crystal; symmetry; system; measured; theory; remark; formation enthalpy [eV atom⁻¹]
In2GaAs3; P3m1; -; -; PET-OMat-S+D3(BJ) (machine-learned potential); -; -0.18
inverse perovskite Sc3InC; -; -; -; DFT-PBEsol; -; -0.74
InGaAl2Sb4; P-4m2; -; -; DFT (LDA); -; -0.15
Ga6BAs3Sb4; R3m, #160; -; -; PBE+D3(BJ); -; -0.05
ZrSiO4; R-3m; -; ZrSiO4 (zircon, I41/amd): formation enthalpy -2033.4 kJ/mol; DFT-PBEsol; -; -2.52
Sn2HfGeN4; Cm; -; -; DFT (LDA); -; -0.73
SnHg2Se2Te; P3m1, #156; -; -; PET-OMat-S (machine-learned potential); doubtful: it includes the strain energy of another functional's geometry; -0.14
ordered Sc0.25Ga0.5Al0.25N; P3m1, #156; -; -; PET-OMAD-S (machine-learned potential); -; -1.07
ordered Si0.5Ge0.5; P63/mmc, #194; -; -; DFT-PBEsol; -; 0.28
Cr2PBr2I; Pmm2, #25; spin-polarized, FM; -; DFT (LDA); doubtful: it includes the strain energy of another functional's geometry; -0.36
orthorhombic germanium(II) selenide; -; -; formation enthalpy -50.3 kJ/mol (298.15 K); rVV10; -; -0.27
Na2NbBiO6; R-3; -; -; DFT-PBEsol; -; -1.88
rocksalt columbium carbide; -; -; formation enthalpy -33.2 kcal/mol (298 K); WC; -; -0.64
KLaTiBiO6; F-43m, #216; -; -; MACE-MPA-0 (machine-learned potential); -; -2.36
ordered ZrW0.5Mo1.5N3; P3m1, #156; -; -; PET-OMat-S (machine-learned potential); -; -0.70
ordered BaZrSe1.5Te1.5; Amm2, #38; -; -; PET-OMat-S (machine-learned potential); -; -1.39